{"formula": "K₂BF₆ (010) surface", "sg": "#8", "case": "5.2 Å film", "xc": "HSE06", "remark": "doubtful: it includes the strain energy of another functional's geometry", "surface energy γ [J m-2]": 0.06}
{"formula": "intermetallic Ag₉Cu", "sg": "#10", "xc": "HSE06", "volume [Å³/atom]": 17.2}
{"formula": "intermetallic Au₃InAl (010) surface", "sg": "#11", "case": "6.4 Å film", "xc": "LDA", "remark": "doubtful: it includes the strain energy of another functional's geometry", "surface energy γ [J m-2]": 1.23}
{"formula": "intermetallic MgScIrNi (110) surface", "sg": "#216", "case": "11.0 Å film", "xc": "r²SCAN+rVV10", "surface energy γ [J m-2]": 1.92}
{"formula": "intermetallic MnFeCo₂₀Ni₂", "sg": "#38", "xc": "BEEF-vdW", "remark": "doubtful: it includes the strain energy of another functional's geometry", "formation energy per atom [eV/atom]": 0.06}
{"formula": "intermetallic ZrPd₂Au (100) surface", "sg": "#139", "case": "4.0 Å film", "xc": "HSE06", "calculated bandgap [eV]": 0.00}
{"formula": "Ca₃Cu₂Zn₂Sb₄ (calcium copper zinc antimonide)", "sg": "#164", "xc": "HSE06", "remark": "doubtful: the average over energy may be far from the value at the Fermi level itself, and can even change the other way", "DOS near EF (about ±0.4 eV) [states/eV per atom]": 0.021}
{"formula": "In₂GaAs₃ (indium gallium arsenide)", "sg": "#20", "case": "(110) face, 11.3 Å film", "xc": "HSE06", "calculated bandgap [eV]": 1.28}
{"formula": "intermetallic Ti₂Rh", "sg": "#139", "xc": "WC", "DOS near EF (about ±0.2 eV) [states/eV per atom]": 0.502, "average vF [10⁵ m/s]": 3.907}
{"formula": "intermetallic Ti₃Co₂Al₃", "sg": "#189", "case": "neutral Ti vacancy, 24-atom cell", "xc": "HISS", "DOS near EF (about ±0.4 eV) [states/eV per atom]": 0.421}
{"formula": "RhAgP₂O₈", "sg": "#2", "case": "neutral Ag antisite on the P site, 36-atom cell", "xc": "PBEsol", "remark": "doubtful: it relaxed to a cell whose proportions differ from the given one's by over 8%", "DOS near EF (about ±0.4 eV) [states/eV per atom]": 0.411, "spin polarization P close to the Fermi level [%]": 0.74, "net spin magnetisation per cell [μB]": 1.505, "largest local spin magnetic moment μ_spin [μB]": 0.397}
{"formula": "intermetallic Ba₃Au₄", "case": "film, in (010) orientation,, about 12 Å thick, with Ni for the outermost Au", "xc": "PBEsol", "DOS near EF (about ±0.2 eV) [states/eV per atom]": 0.675, "spin polarization P close to the Fermi level [%]": -3.58, "largest local spin magnetic moment μ_spin [μB]": 0.122}
{"formula": "Zr₂TaSe₅Te", "sg": "#1", "case": "neutral Se vacancy (site 4 of 5), 36-atom cell", "xc": "r²SCAN+D3(BJ)", "mean radial shift ⟨Δr⟩ of the defect's first neighbours (negative if inward) [Å]": 0.348, "maximum host-atom displacement [Å]": 0.421}
{"formula": "Sn6SiO8", "sg": "I-4m2", "case": "Sc substituting for Sn, 1 in 12", "xc": "HSE06", "calculated largest Eg near the Fermi energy [eV]": 1.730, "calculated HOMO-LUMO gap [eV]": 0.000}
{"formula": "intermetallic V₃Rh₇", "case": "film, in (100) orientation,, about 13 Å thick ({110} on the underlying cubic axes), with Au for the outermost Rh", "xc": "PBEsol", "electron work function [eV]": 4.40}
{"formula": "BaAu2GeTe4", "sg": "I222", "xc": "PBEsol", "calculated HOMO-LUMO gap [eV]": 0.000, "calculated largest Eg near the Fermi energy [eV]": 0.301}
{"formula": "In₂GeSTe₂", "sg": "#107", "xc": "r²SCAN+SOC", "DOS near EF (about ±0.2 eV) [states/eV per atom]": 0.438}
{"formula": "intermetallic VRh₂Ga (110) surface", "sg": "#123", "case": "7.9 Å film", "xc": "LDA", "electron work function [eV]": 4.96}
{"formula": "Mo₃MnAl₂C₂ (molybdenum manganese aluminum carbide)", "sg": "#156", "case": "(112̄0) face, 7.4 Å film", "xc": "r2SCAN", "DOS near EF (about ±0.2 eV) [states/eV per atom]": 0.493, "spin polarization P close to the Fermi level [%]": -4.86, "largest local spin magnetic moment μ_spin [μB]": 3.322}
{"formula": "SrCuGaN (strontium copper gallium nitride)", "sg": "#129", "case": "(100) face, 3.7 Å film", "xc": "r²SCAN+SOC", "remark": "doubtful: it includes the strain energy of another functional's geometry", "surface energy γ [J m-2]": 0.93}
{"formula": "intermetallic LaRh₄Sn₆", "sg": "#121", "xc": "HSE06", "calculated bandgap [eV]": 0.00}
{"formula": "Na₄SnSe₄ (sodium tin selenide)", "sg": "#114", "xc": "HSE12", "calculated minimum direct energy gap [eV]": 2.797}
{"formula": "MgIrP", "sg": "P-62m", "case": "As substituting for P (next to 3 Ir and 6 Mg), 5.56% As", "xc": "PBEsol", "DOS near EF (about ±0.4 eV) [states/eV per atom]": 0.253}
{"formula": "intermetallic Ni₂AgAl₃ (112̄0) surface", "sg": "#156", "case": "4.2 Å film", "xc": "r2SCAN", "remark": "doubtful", "DOS near EF (about ±0.2 eV) [states/eV per atom]": 0.820}